{"formula": "La2HfZrN2O4", "sg": "C2", "xc": "SevenNet-0 (machine-learned potential)", "transverse speed of sound in a polycrystal [km/s]": 3.118, "elastic Debye temperature [K]": 427.5}
{"formula": "Nb5Fe", "sg": "P4/mmm", "case": "(001) plane strained biaxially by -0.8%", "xc": "r²SCAN", "remark": "without LO-TO splitting", "highest zone-center phonon [cm⁻¹]": 246}